Crystal & Case & Functional & Remark & Result \\
\hline
(001) face of silicon (2×1 structure, rest of the surface covered with H) & band of the Si-Cl stretch of Cl bonded to Si (mixed with the motion of the slab's own bonds; one mode per cell) at the reacting site after the step BCl3(g) → BCl2* + Cl* (at the two atoms of one dimer (bare Si and bare Si)), lateral cell size 2.4 nm² & r2SCAN+rVV10 & the product may have lower forms & bond length averaged over the stretching bonds 2.082 angstrom; longitudinal Cartesian force constant between the bonded atoms 13.2 eV/Å² \\
a-SiO2 surface at a coverage of 4.1 OH/nm² & band of the Si-O stretch of OH bonded to Si (mixed with the bend of OH bonded to Si; motion of the slab's own bonds; the higher in wavenumber of 2 such; one mode per cell) at the reacting site after the step O-H* + SiH3(NiPr2) → O-SiH3* + HNiPr2, lateral cell size 1.5 nm² & rev-vdW-DF2 & one small patch, and a learned potential made the glass; the product may have lower forms & bond length averaged over the stretching bonds 1.604 angstrom \\